First-principles data

compound  space group  functional  result  experimental value
Mg$_{4}$As$_{2}$Se  Fd-3m  r2SCAN+rVV10  density ρ 3.18 g/cm3; cohesive energy E$_{c}$ 3.19 eV/atom  -
InBr  I4$_{1}$/amd  r2SCAN+rVV10  density ρ 5.18 g/cm3; energy relative to the most stable decomposition products -18 meV/atom; cohesive energy E$_{c}$ 2.80 eV/atom  InBr (orthorhombic, Cmcm): density 4.96 g/cm³ (298 K)